Crystal; Space group; Case; Theory; Remark; Result
cubic NiSi₂; No. 225; substitutional Mn impurity at the Ni site; r2SCAN; not checked against measurements; solution energy (against bulk Mn and bulk Ni) -0.26 eV
interstitially incorporated Ir in amorphous LaAlO₃; -; q = +3, EF = Eg/2 above the VBM, average of the lowest-energy sites of all cells; PBEsol on r²SCAN geometries; "not checked against measurements; a learned potential made the glass"; "solution energy (against bulk Ir) 4.01 eV; solution energy (against a free Ir atom) -4.37 eV"